α-cristobalite SiO2(101) with 4.9 single silanols per nm², reaction O-SiMe3* + SiH(NMe2)3 → O-SiH(NMe2)2* + SiMe3(NMe2) (inhibitor's displacement; following O-H* + SiMe3(NMe2) → O-SiMe3* + HNMe2; the grafted Si is bonded to one O of the surface), 1.63 nm² cell
functional: HSE06-D3(BJ)//r2SCAN+rVV10
remark: not checked against measurements; a higher saddle may lie on the way
activation barrier (from the adsorbed state): 2.65 eV
transition-state energy (relative to the separated reactants): 1.58 eV
reverse barrier (from the adsorbed products): 2.19 eV
overall barrier (largest rise from any state to a later one, desorption included): 2.65 eV

adatom-reconstructed clean Si(111)-2×2, reaction SiH2Cl2(g) → SiH2Cl* + Cl* (dissociative adsorption; SiH2Cl goes to the Si rest atom and Cl to the Si adatom) at an adatom and the nearest rest atom (bare Si and bare Si), periodic surface cell, 1.54 nm²
functional: r2SCAN+rVV10
remark: this method missed its lab check on barriers
activation barrier (from the adsorbed state): 0.28 eV
transition-state energy (relative to the separated reactants): -0.09 eV
reverse barrier: 2.01 eV
overall barrier (largest rise from any state to a later one): 0.28 eV